compound, space group, case, functional, remark, result
a-SiO2 with a surface OH coverage of 4.1 per nm², -, "reaction O-H* + Hf(NMe2)4 → O-Hf(NMe2)3* + HNMe2 (Hf(NMe2)4 = tetrakis(dimethylamido)hafnium) at a full inhibitor layer of 1,3-diisopropylimidazol-2-ylidene (bound by IiPr + H* → C9H17N2*; 0.7 per nm²), 1.45 nm² surface unit cell, gas-phase pressure of 10 Pa", transition-state theory on HSE06-D3(BJ)//r2SCAN+rVV10, not checked against measurements; one patch of a glass that a learned potential made; the slab has a lower form; with estimated vibrations, "Ea for desorption of the gaseous product (Arrhenius, 250 °C) 0.40 eV; lg(k_des/s⁻¹) for gaseous product desorption, T = 250 °C 13.0"
4H-SiC, -, "interstitial Fe, 4H polytype, neutral defect with 2 unpaired electrons", r²SCAN, -, shortest Fe–C interatomic distance 1.90 angstrom; distance between Fe and its 2nd closest neighboring C atom 2.02 angstrom; interatomic distance r(Fe–C) to the 3rd through 4th closest C atoms 2.03 angstrom; distance between Fe and its 2 nearest Si neighbours 2.24 angstrom; distance between Fe and its 3rd closest Si neighbor 2.26 angstrom; d(Fe–Si) for the 4th nearest Si atom 2.28 angstrom
clean (110) surface of tungsten, -, "tetrakis(dimethylamido)hafnium adsorbed on a full inhibitor layer of butyl(dimethylamino)dimethylsilane (bound by SiMe2(nBu)(NMe2) → SiC8H20N* + ½ H2; 2.0 per nm²), less one molecule per cell,, 1.48 nm² surface unit cell, gas-phase pressure of 10 Pa", transition-state theory on rev-vdW-DF2//r2SCAN+rVV10, not checked against measurements; with estimated vibrations, "log10(equilibrium coverage) of the molecularly adsorbed species at 250 °C, as a fraction of sites and with reactions neglected -9.2"
"hydroxylated β-Ga2O3(010), with 5.8 terminal OH and 5.8 bridging OH per nm²", -, "reaction O-H* + O-GaEt2* → (O)2GaEt* + C2H6 (later ligand exchange; following O-H* + GaEt3 → O-GaEt2* + C2H6; the grafted Ga is bonded to one O and one OH of the surface), 1.37 nm² cell", ωB97M-V//r2SCAN+rVV10, not checked against measurements, reaction energy ΔEr to the isolated products -0.18 eV; reaction energy to separated products at the most favorable site found -0.28 eV; energy change of reaction up to the adsorbed products -0.60 eV; E_des of the gaseous product 0.42 eV
RhAl, Pm-3m, "freestanding 0.48-nm-diameter nanowire oriented along the [100] direction, longitudinal transport at 300 K, one 4-atom Al2Rh2 unit per period", PBEsol on rescaled r2SCAN geometries, not checked against measurements, Sharvin conductance 2.16 G₀; ballistic conductance per unit cross-sectional area 0.947 ×10¹⁵ S/m²; ratio of ballistic conductance per cross-sectional area to that of the bulk 1.97; conductivity relative to bulk at the same constant relaxation time 1.52; majority-spin fraction of the ballistic conductance 46 %
gas-phase ion-pair formation e⁻ + Ru(cod) → Ru⁻ + cod⁺ + e⁻, -, "cod: 1,5-cyclooctadiene", r2SCAN-D4//ωB97X-D3(BJ), not checked against measurements; an atom's spin-orbit lowering may be too small, thermochemical threshold Eth(0 K) 10.70 eV
electron-induced loss of a singly charged chlorine cation from gas-phase Hf(SiCl3)Cl3 leaving neutral Hf(SiCl3)Cl2 and 2 free electrons, -, -, B2GP-PLYP-D3(BJ)//ωB97X-D3(BJ), not checked against measurements, thermochemical threshold Eth(0 K) 18.38 eV
low-density amorphous InGaZnO4 (5.53 g/cm³), -, "Zn atom (bonded to 4 O; 3.42 Å from the defect) at an O vacancy holding one H (charge -1; as H on metal; the missing O was bonded to 1 In and 2 Ga; nearest metals Ga at 1.6 Å, In at 2.1 Å, Ga at 2.5 Å, Zn at 3.4 Å and In at 3.5 Å)", HSE06 on r2SCAN geometries, "such values missed their lab check; a learned potential made the glass; metals trap two of the electrons, and in HSE06 such forms are almost never as stable as charge +1; includes a lasting rearrangement of the glass", nuclear quadrupole coupling constant C_Q of ⁶⁷Zn 15.0 MHz
wurtzite GaN, P63mc, Ag on Ga's site, HSE06, less sure for a partly filled d or f shell; the host's gap may be too narrow, (+/0) donor level above the valence band 0.69 eV; donor ionization energy (+/0) 2.52 eV; acceptor ionization energy (0/-) 1.23 eV; (0/-) acceptor level below the conduction band 1.99 eV; (-/2-) double acceptor level above the valence band 1.83 eV; (-/2-) double acceptor level below the conduction band 1.38 eV
a shorted capacitor of tetragonal (P4mm) PbTiO3 (001) between SrO-ended SrRuO3(001) electrodes, -, "17 cation planes thick, ending in TiO2, cubic perovskite SrRuO3 strained to fit the film, abrupt single-domain model, with Al in place of all the outermost cations at its top interface, polarized toward the top interface", TASK on r2SCAN+rVV10 geometries, "not checked against measurements; carriers spilled into the film in r2SCAN+rVV10, so barriers and fields reflect a pinned band edge, not the interface", Ez in the film (+z along the out-of-plane polarization) -3.5 MV/cm
Pca2_1 HfO2 (111) slab in vacuum (5 cation layers), -, "polar c axis, 1×2 supercell, 3 F⁻ adsorbed on the positive surface and as many O replaced by F on the negative surface per 90 Å² cell", one-shot HSE06 on r2SCAN+rVV10 orbitals and geometries, not checked against measurements; the k-mesh can miss a band edge, "electron affinity (EA) based on the bulk conduction band edge, on the face with positive polarisation charge 1.88 eV; electron affinity E_vac − EC (bulk EC, surface with negative bound polarization charge) 1.16 eV"
"otherwise clean Si(001)-2×1, strained by +3.0% in its plane", -, "reaction H* + H* → H2(g) (recombinative desorption) at neighbouring atoms of two dimers in one row (Si-H and Si-H), 2.51 nm² cell", transition-state theory on RPBE//r2SCAN+rVV10, r2SCAN+rVV10 missed its lab check on barriers; a bare dimer is flat rather than buckled in some state; on this stretched face a flat dimer may be lower, log10 of k in 1/s for the activated step at a temperature of 400 °C -0.8; log10 of k in 1/s for the activated step at a temperature of 600 °C 2.6; log10 of k in 1/s for the activated step at a temperature of 800 °C 4.7; log10 of k in 1/s for the activated step at a temperature of 1000 °C 6.2
SnS-type phase of monolayer SnS, -, "+4% armchair strain, transverse lattice parameter fixed, optimized from a polar starting geometry", PBEsol, not checked against measurements, "σ_armchair (2D, tension positive) 0.87 N/m; 2D stress in the zigzag direction (tensile positive) 0.74 N/m"
H penetration into Pt(111), -, "most weakly bound H adatom at a coverage of 14.8 atoms/nm² (7 per cell), the rest remaining adsorbed, from its most stable surface site to its most stable subsurface site within 2.15 Å of the surface", r2SCAN+rVV10 on rescaled rev-vdW-DF2 geometries, not checked against measurements, zero-point-exclusive overall barrier height 0.94 eV
Ir, Fm-3m, "Br bound to a monovacancy, vacancies in thermal equilibrium, Br2 partial pressure of 1 bar, neglecting compound formation", PBEsol on rescaled r2SCAN geometries, not checked against measurements, "log₁₀ ceq (dissolved Br atoms per host atom, T = 100 °C) -61.3; log₁₀ ceq (dissolved Br atoms per host atom, T = 400 °C) -35.5; log₁₀ ceq (dissolved Br atoms per host atom, T = 800 °C) -23.4"
gaseous CH2CHCHO, -, -, PBE0-D3(BJ), -, nearest-neighbour C–H distance 1.080 angstrom; longest bonded C-H distance 1.11 angstrom; minimum C–C bond length 1.330 angstrom; r_max(C–C) 1.47 angstrom; C–O distance 1.20 angstrom
bare α-Al2O3(1-102), -, "recoil ejection of O from the surface, T = 0 K, cell area A = 1.22 nm², outward recoil ⊥ surface, outermost O bound to 3 substrate Al atoms", r2SCAN+rVV10 on r2SCAN geometries, not checked against measurements, energy cost of removing a neutral oxygen atom with all atomic positions fixed 9.62 eV
pristine TiN(100), -, "reaction [C4H9S]* + Mo(NtBu)2(NMe2)2 → NMe2* + [C4H9S]Mo(NtBu)2(NMe2) (Mo(NtBu)2(NMe2)2 = bis(tert-butylimido)bis(dimethylamido)molybdenum) at a full inhibitor layer of butanethiol (bound by BuSH → C4H9S* + ½ H2; 5.6 per nm²), less one molecule per cell,, 1.78 nm² surface unit cell, gas-phase pressure of 10 Pa", transition-state theory on rev-vdW-DF2//r2SCAN+rVV10, "not checked against measurements; from a constrained structure, not a true saddle; its electronic state is in doubt; the reference layer relaxed to a lower form; with estimated vibrations", log10 of the rate constant from the adsorbed state in s⁻¹ at 250 °C -51.1
"loss of one H atom from adsorbed SiH2F to the Mo(110) surface, leaving SiHF* and H*", -, -, harmonic transition-state theory on optB88-vdW//rev-vdW-DF2, the same calculation in rev-vdW-DF2 missed its lab check on barriers, "log₁₀ of the forward rate constant kf (s⁻¹) at 200 °C 11.3; log₁₀ of the forward rate constant kf (s⁻¹) at 300 °C 11.5; log₁₀ of the forward rate constant kf (s⁻¹) at 400 °C 11.7; common logarithm of the rate constant of the back reaction in s⁻¹ per site, at 300 °C and unit coverages 8.4"
gaseous WSCl, -, name: chlorosulfidotungsten, PBE0-D3(BJ)//ωB97X-D3(BJ), not checked against measurements, vertical ionization energy 8.99 eV; first adiabatic ionization energy 8.28 eV; vertical electron affinity 1.78 eV
gaseous IrCl⁻, -, "quartet, anion of: iridium monochloride", r2SCAN-D4//ωB97X-D3(BJ), a ground state's spin is unsure, electronic energy of the doublet relative to the quartet 0.22 eV
gaseous MoOClI⁻, -, "doublet, anion of: chloroiodooxomolybdenum", ωB97X-D3(BJ), -, Hirshfeld spin population ρ_spin(Cl) 0.05; Hirshfeld spin population ρ_spin(I) 0.06
gas-phase ligand-exchange TS for Al(CH3)2Cl + SiCl4 → Al(CH3)Cl2 + SiCl3CH3, -, singlet-state reaction, ωB97X-D3(BJ), -, r_Al–C (breaking bond) 2.03 angstrom; Al-C Mayer bond order (breaking bond) 0.68; r_Si–Cl (breaking bond) 2.16 angstrom; Si-Cl Mayer bond order (breaking bond) 0.85; distance between the Al and Cl atoms of the bond being made 2.29 angstrom; Mayer bond order of the developing aluminum–chlorine bond 0.57
cyclo[C(CH(CH3)2)CH(O)CHC(CH3)CHCH]_ad → cyclo[C(CH(CH3)2)CH(O)CHC(CH2)CHCH]_ad + H_ad on the (0001) surface of Ru, -, -, optB88-vdW//rev-vdW-DF2, the same calculation in rev-vdW-DF2 missed its lab check, barrier height from the adsorbed reactant to the transition state 0.25 eV